First-principles data

crystal  system  theory  remark  shortest bond from adsorbate C to surface Sr [Å]  shortest bond from adsorbate N to surface Sr [Å]  shortest bond from adsorbate H to surface Sr [Å]  shortest bond from adsorbate Hf to surface O [Å]  largest change in Hf-N bond length on adsorption [Å]  largest change in C-H bond length on adsorption [Å]
Hf(NMe2)4 adsorbed on bare tetragonal SrTiO3(001), SrO-ended  molecularly adsorbed at 0.83 per nm²  r2SCAN+rVV10  the real surface's reconstruction is left out  3.03  2.69  2.56  1.93  0.204  -0.012